Calculated properties

Calculations on the bond scission of adsorbed RuI2 that gives RuI* and I* on ruthenium (0001) with rev-vdW-DF2 (remark: this method puts whole depositions too far uphill; a pose with a barely broken bond is lower) yield a reaction energy (each species adsorbed separately) of -0.02 eV. Calculations on the reaction Rh(EtCp)(CO)2* + H* → Rh(CO)2* + EtCpH* on Rh(111) (EtCpH: 1-ethylcyclopentadiene) with optB88-vdW//rev-vdW-DF2 (remark: this method puts whole depositions too far uphill) yield a reaction energy (each species adsorbed separately) of -0.03 eV. With ωB97M-V//r²SCAN+rVV10, we obtain for the reaction O-H* + O-Hf(MeCp)2(OMe)* → (O)2Hf(MeCp)2* + MeOH (later ligand exchange; following O-H* + Hf(MeCp)2Me(OMe) → O-Hf(MeCp)2(OMe)* + CH4; the grafted Hf is bonded to one O of the surface) on a-SiO2 surface, OH coverage 4.1 nm⁻² (in-plane supercell area 1.45 nm²) (remark: not checked against measurements; one patch of a glass that a learned potential made) a reaction energy (to the separated products) of 0.98 eV, a reaction energy (to the separated products, at the best site found) of 0.61 eV, a reaction energy (to the adsorbed products, before desorption) of 0.53 eV and a desorption energy of the gaseous product of 0.45 eV. Calculations on the reaction CH3CH(CH3)NH2* → CH3CH(CH3)NH* + H* on Ni/Si-terminated NiSi(111) with optB88-vdW//rev-vdW-DF2 (remark: not checked against measurements) yield a reaction energy (each species adsorbed separately) of -0.41 eV. Calculations on the CHNH_ads → CH_ads + NH_ads step on the Ru/Si-terminated surface of CsCl-type RuSi(110) with rev-vdW-DF2 (remark: not checked against measurements) yield a reaction energy (each species adsorbed separately) of -0.11 eV. Calculations on the reaction SiC* → C* + Si* on Al-terminated γ-TiAl(110) with rev-vdW-DF2 (remark: not checked against measurements) yield a reaction energy (each species adsorbed separately) of 0.55 eV. With optB88-vdW//r²SCAN+rVV10, we obtain for the reaction IMe → C5H7N2* + H* (by C-H scission; IMe = 1,3-dimethylimidazol-2-ylidene) on clean Mo(110) surface (in-plane cell area 1.12 nm²) (remark: not checked against measurements) a reaction energy (from the separated reactants to the adsorbed products, with the surface annealed) of -3.46 eV. With RPBE//rev-vdW-DF2, we obtain for PF3* → PF2* + F* on Al/Co-terminated CoAl(110) (remark: not checked against measurements) a reaction energy (each species adsorbed separately) of -0.26 eV. Calculations on the conversion of surface-bound IrF6 and AlH2 into surface-bound IrF5 and AlH2F on Ir(111) with RPBE//rev-vdW-DF2 (remark: this method puts whole depositions too far uphill; a bond is so stretched that an adsorbate may be little more than its pieces) yield a reaction energy (each species adsorbed separately) of -2.76 eV. Calculations on the reaction Ru(EtCp)2 → C14H17Ru* + H* (by C-H scission; Ru(EtCp)2 = bis(ethylcyclopentadienyl)ruthenium) at a full inhibitor layer of trichloro(propyl)silane (bound by Si(nPr)Cl3 → SiC3H7Cl2* + Cl*; 2.0 per nm²), less one molecule per cell, on clean Cu(111) surface (in-plane cell area 1.48 nm²) with r²SCAN+rVV10 (remark: not checked against measurements; the inhibitors move aside, over an unknown barrier) yield a reaction energy (from the separated reactants to the adsorbed products) of -0.99 eV. With optB88-vdW//rev-vdW-DF2, we obtain for CH3CH2CH2CH3(a) → CH3CH2CH2CH2(a) + H(a) on the Al-terminated (100) face of RuAl (remark: not checked against measurements) a reaction energy (each species adsorbed separately) of 0.01 eV. With r²SCAN+rVV10//rev-vdW-DF2, we obtain for the dissociation step *C2H5 → *CH3 + *CH2 on the (100) facet of TiN terminated by both N and Ti (remark: not checked against measurements) a reaction energy (each species adsorbed separately) of 1.29 eV. Calculations on the reaction Si-H + H2O → Si-OH + H2 of one molecule with one Si-H bond in hydrogenated amorphous silicon carbonitride (SiCN:H) with 39% H (modelled as Si36N22C28H54) (at one 1.5 Å bond picked as typical, with the attacked Si bonded to 1 H, 1 N and 2 C, and the leaving H to 1 Si) with PBE0-D3(BJ) on r²SCAN+rVV10 geometries (remark: the same calculation in r2SCAN+rVV10 missed its lab check on reaction energies; the glass is a bond-switching model) yield a reaction energy (from the free gas and the empty glass, with the by-product removed to the gas, negative if favourable) of -0.95 eV. With r²SCAN+rVV10, we obtain for the etch step (*Si)CF3 → *SiF + CF2(g) (CF2 leaving; once the site has reacted with 2 F2; C in place of the reacting Si atom) on silicon (100) surface in the 2×1 reconstruction with one fluorine atom at each end of every dimer (A_cell = 1.18 nm²) (remark: this method missed its lab check on desorption; may include the relief of strain in an etched pit; other bonds change too) a reaction energy (to the separated products) of 1.40 eV and a desorption energy of the gaseous product of 0.41 eV. Calculations on SiI2CH3(ads) → SiICH3(ads) + I(ads) on Si-terminated C54-phase TiSi2(111) with rev-vdW-DF2 (remark: not checked against measurements) yield a reaction energy (each species adsorbed separately) of -0.19 eV. Calculations on the etch step COF2(g) → COF (on 1 Ga and 1 N) + F (on 1 Ga) (COF2 breaking its C-F bond) on clean GaN(10-10) (A_cell = 0.99 nm²) with HSE06-D3(BJ)//r²SCAN+rVV10 (remark: not checked against measurements) yield a reaction energy (from the separated reactants to the product) of -3.62 eV.